Computed values

Compound & Symmetry & Theory & per-atom electron population of the occupied Te(5p) states & Tellurium 5p band centre (filled states only, valence band top at zero) [eV] & per-atom electron population of the occupied O(2p) states & Oxygen 2p band centre (filled states only, valence band top at zero) [eV] \\
\hline
double perovskite Pb2MgTeO6 & No. 148 & r2SCAN & 1.2 & -5.54 & 5.1 & -2.43 \\